First-principles data

B3LYP-D4/C-PCM with no outer waters gives aqueous-phase [In(C3H7NO2)(OH)(H2O)4]2+ (octahedral, singlet, ligand bound by 1 carboxyl O, protonated at amine N; ligand, in any protonation state: L-alaninate) a bond length from In to the ligand's carboxyl O of 2.161 Å, a bond length from In to hydroxide of 2.048 Å, a shortest bond length from In to water of 2.234 Å and a longest bond length from In to water of 2.272 Å.